DFT results

ZrTiS4 (C2/m) / r2SCAN / average of the 3 shortest interatomic distances from the S site: 2.490 Å
TiSn2PtS8 (Cm) / r2SCAN+rVV10 / average of the 3 shortest interatomic distances from the S site: 2.492 Å
Ni2CuAuS8 (C2/m) / r2SCAN+rVV10 / average of the 3 shortest interatomic distances from the S site: 2.262 Å
Zr4SnS10 (C2/m) / r2SCAN+D3(BJ) / average of the 3 shortest interatomic distances from the S site: 2.567 Å
Ni4Mo3WS16 (C2) / r2SCAN / average of the 3 shortest interatomic distances from the S site: 2.340 Å
CrPt3S8 (C2/m) / rev-vdW-DF2 / average of the 3 shortest interatomic distances from the S site: 2.396 Å
TaSn2Pt2S10 (C2/m) / r2SCAN+D3(BJ) / average of the 3 shortest interatomic distances from the S site: 2.481 Å